Calculated properties

With DFT-r2SCAN, we obtain for orthorhombic NTi<sub>2</sub>Zn (Cmcm, #63) a surface energy of the lowest termination of the easiest face of 1.76 J/m².

With r2SCAN+rVV10, we obtain for CrTiN2 (R-3m) a surface energy of the lowest termination of the easiest face of 1.81 J/m² and a work function of the lowest termination of the easiest face of 3.28 eV.

Calculations on Zr2GeTe (R3m) with r2SCAN+rVV10 yield a surface energy of the lowest termination of the easiest face of 1.30 J/m² and a work function of the lowest termination of the easiest face of 4.97 eV.

Calculations on tetragonal Sc<sub>5</sub>Te<sub>4</sub> (I4/m, #87) with r2SCAN+rVV10 yield a surface energy of the lowest termination of the easiest face of 0.50 J/m² and a work function of the lowest termination of the easiest face of 3.33 eV.

Calculations on orthorhombic NO<sub>2</sub>Zr<sub>6</sub> (Pnnm, #58) with DFT-r2SCAN yield a surface energy of the lowest termination of the easiest face of 1.73 J/m² and a work function of the lowest termination of the easiest face of 3.01 eV.

Calculations on orthorhombic CaLaSn<sub>2</sub> (Pmmn, #59) with DFT-r2SCAN yield a surface energy of the lowest termination of the easiest face of 0.45 J/m².

With DFT-r2SCAN, we obtain for rock-salt ZrC (Fm-3m) a surface energy of the lowest termination of the easiest face of 1.71 J/m² and a work function of the lowest termination of the easiest face of 4.04 eV.

With DFT-r2SCAN, we obtain for orthorhombic BiLaSn (Cmcm, #63) a surface energy of the lowest termination of the easiest face of 0.64 J/m².

With r2SCAN+rVV10, we obtain for rhombohedral Ge<sub>3</sub>La<sub>8</sub>SbTe<sub>4</sub> (R-3m, #166) a surface energy of the lowest termination of the easiest face of 0.66 J/m² and a work function of the lowest termination of the easiest face of 3.37 eV.

Calculations on Fe3GaSi2 (P6/mmm) with DFT-r2SCAN yield a surface energy of the lowest termination of the easiest face of 1.37 J/m² and a work function of the lowest termination of the easiest face of 4.78 eV.

Calculations on monoclinic Co<sub>4</sub>GeMn<sub>4</sub>Si<sub>3</sub> (Pm, #6) with DFT-r2SCAN yield a surface energy of the lowest termination of the easiest face of 1.49 J/m² and a work function of the lowest termination of the easiest face of 4.42 eV.

With DFT-r2SCAN, we obtain for hexagonal AgGeSc (P-62m, #189) a surface energy of the lowest termination of the easiest face of 1.33 J/m².

With DFT-r2SCAN, we obtain for hexagonal Pb<sub>2</sub>PdZr<sub>6</sub> (P-62m, #189) a surface energy of the lowest termination of the easiest face of 1.31 J/m² and a work function of the lowest termination of the easiest face of 4.16 eV.

Calculations on orthorhombic B<sub>3</sub>Mn<sub>2</sub> (Cmcm, #63) with DFT-r2SCAN yield a surface energy of the lowest termination of the easiest face of 1.93 J/m² and a work function of the lowest termination of the easiest face of 4.78 eV.

Calculations on tetragonal As<sub>2</sub>Sc<sub>3</sub>Te (I4/mmm, #139) with DFT-r2SCAN yield a surface energy of the lowest termination of the easiest face of 0.30 J/m² and a work function of the lowest termination of the easiest face of 3.36 eV.

Calculations on orthorhombic GdIrMg<sub>2</sub> (Cmcm, #63) with r2SCAN+rVV10 yield a surface energy of the lowest termination of the easiest face of 0.89 J/m² and a work function of the lowest termination of the easiest face of 3.18 eV.

With DFT-r2SCAN, we obtain for Ti2WIn (P4/mmm) a surface energy of the lowest termination of the easiest face of 1.16 J/m² and a work function of the lowest termination of the easiest face of 3.92 eV.

With r2SCAN+rVV10, we obtain for NaZr3Te6 (P-3m1) a surface energy of the lowest termination of the easiest face of 0.18 J/m².

With DFT-r2SCAN, we obtain for rhombohedral CN<sub>4</sub>Ti<sub>5</sub> (R-3m, #166) a surface energy of the lowest termination of the easiest face of 1.56 J/m² and a work function of the lowest termination of the easiest face of 2.99 eV.

With DFT-r2SCAN, we obtain for YZrSn (P4/nmm) a surface energy of the lowest termination of the easiest face of 0.74 J/m² and a work function of the lowest termination of the easiest face of 2.98 eV.

Calculations on cubic N<sub>7</sub>OTi<sub>8</sub> (Fm-3m, #225) with DFT-r2SCAN yield a surface energy of the lowest termination of the easiest face of 1.36 J/m² and a work function of the lowest termination of the easiest face of 2.52 eV.

With DFT-r2SCAN, we obtain for orthorhombic C<sub>2</sub>MoY (Pnma, #62) a surface energy of the lowest termination of the easiest face of 1.24 J/m² and a work function of the lowest termination of the easiest face of 3.10 eV.

With r2SCAN+rVV10, we obtain for rhombohedral InSb<sub>2</sub>Te<sub>4</sub> (R-3m, #166) a surface energy of the lowest termination of the easiest face of 0.17 J/m² and a work function of the lowest termination of the easiest face of 4.67 eV.

Calculations on tetragonal C<sub>2</sub>GaMn<sub>6</sub>Sn (P4/mmm, #123) with DFT-r2SCAN yield a surface energy of the lowest termination of the easiest face of 1.00 J/m² and a work function of the lowest termination of the easiest face of 4.40 eV.